Task: estimate the RPBE on rescaled r2SCAN geometries result for a free-standing wire, 0.84 nm across and running along [0001], of Ni2Al3 intermetallic [P-3m1] (20 atoms per unit cell, composition Al12Ni8) (remark: this method missed its lab check on elements' work functions).
Answer: WF 4.36 eV

Task: estimate the r2SCAN+rVV10 result for I-covered Au(100) at a coverage of 5.9 I atoms/nm², starting from the clean surface (1.34 nm² surface cell) (remark: this method missed its lab check on level shifts).
Answer: work function (WF) 5.33 eV and change in surface work function compared with the surface before modification 0.21 eV

Q: What does rev-vdW-DF2 give for an adlayer of CH3C on Ir(100) (1.19 nm² cell) (remark: a forced packing, past saturation)?
A: The Φ(θ = 10.9 nm⁻²) is 3.02 eV and the mean Bader charge per adsorbate at 10.9 per nm² is -0.31 e.

Task: estimate the rev-vdW-DF2 result for SiCl adsorbed on Rh(100) (surface cell area 1.16 nm²) (remark: lies above a mixture of thinner and denser layers in rev-vdW-DF2).
Answer: Φ(θ = 3.4 nm⁻²) 5.74 eV, mean Bader charge per adsorbate at 3.4 per nm² 0.63 e, Φ(θ = 5.2 nm⁻²) 5.76 eV and mean Bader charge per adsorbate at 5.2 per nm² 0.64 e